crystal; space group; system; functional; remark; formation enthalpy [eV]
magnesium gold oxide MgAu2O4; No. 15; neutral v_Mg, 28-atom simulation cell, with respect to the elemental phases; PET-OMat-S (machine-learned potential); -; 7.38
yttrium scandium indium nitride Y2Sc3In3N8; No. 115; neutral Y_In (site 3 of 3), 32-atom simulation cell, with respect to the elemental phases; r2SCAN+D3(BJ)-ATM; -; -4.19
thallium manganese aluminum fluoride TlMnAlF6; No. 149; neutral Tl_i, 27-atom simulation cell, with respect to the elemental phases; PBEsol; -; 2.13
Ba5Ag2Sn intermetallic; No. 69; neutral v_Ba (site 1 of 3), 32-atom simulation cell, with respect to the elemental phases; r2SCAN; -; 0.58
scandium gallium nitride Sc3GaN4; No. 65; neutral v_N (next to 1 Ga and 5 Sc), 32-atom simulation cell, with respect to the elemental phases; HSE06; doubtful: it includes the strain energy of another functional's geometry; 3.87
Sb8Te3; No. 12; neutral Sb_i, 33-site supercell, μ_Sb at the Sb-rich limit; r2SCAN+D4; doubtful: it includes the strain energy of another functional's geometry; 2.14
TaNb2 intermetallic; No. 65; neutral Ta_Nb (next to 4 Nb and 4 Ta), 24-site supercell, μ_Ta at the Ta-rich limit; HSE06; doubtful: it includes the strain energy of another functional's geometry; -0.06
cesium silver copper oxide Cs2AgCuO4; No. 38; neutral v_Cu, 32-atom simulation cell, with respect to the elemental phases; r2SCAN; doubtful; 5.35
lanthanum manganese gold nitride La2MnAuN; No. 123; neutral v_N, 30-atom simulation cell, with respect to the elemental phases; PBEsol; -; 4.18
lead tin selenide PbSnSe2; No. 2; neutral v_Pb (site 1 of 2), 24-atom simulation cell, with respect to the elemental phases; TM; doubtful: it includes the strain energy of another functional's geometry; 1.20
magnesium scandium vanadium oxide MgSc2VO6; No. 1; neutral Ar_i, 30-atom simulation cell, with respect to the elemental phases; optPBE-vdW; doubtful: it includes the strain energy of another functional's geometry; 6.91
Hf3Zr2CN4; No. 160; neutral v_Hf (site 3 of 3), 30-atom simulation cell, with respect to the elemental phases; SOGGA; doubtful: it includes the strain energy of another functional's geometry; 3.76
SnSi6CGe6; No. 1; neutral v_Si (site 3 of 6), 28-atom simulation cell, with respect to the elemental phases; PET-OMAD-S (machine-learned potential); -; 1.41
barium lanthanum silver sulfide BaLaAgS3; No. 11; neutral v_S (6-fold site), 24-atom simulation cell, with respect to the elemental phases; r2SCAN; -; 3.70
ZrP2O6F2; -; neutral v_O in a sheet, 33-atom simulation cell, with respect to the elemental phases; PBEsol; -; 4.46
indium aluminum antimonide In6AlSb7; No. 119; neutral v_In (site 2 of 3), 28-atom simulation cell, with respect to the elemental phases; optB88-vdW; doubtful: it includes the strain energy of another functional's geometry; 1.83